{"compound": "Co2Pd", "space_group": "Fd-3m", "method": "DFT-r2SCAN", "ε′(633 nm)": -0.67, "imaginary part of the dielectric function at 633 nm": 25}
{"compound": "LaNiRhAl2", "space_group": "P4/nmm", "method": "DFT-r2SCAN", "ε′(633 nm)": -1.7, "imaginary part of the dielectric function at 633 nm": 21}
{"compound": "Pd2RhS4", "space_group": "Imma", "method": "DFT-r2SCAN", "ε′(633 nm)": 4.3, "imaginary part of the dielectric function at 633 nm": 16}
{"compound": "ZrRuRhAl", "space_group": "F-43m", "method": "DFT-r2SCAN", "ε′(633 nm)": 2.4, "imaginary part of the dielectric function at 633 nm": 23}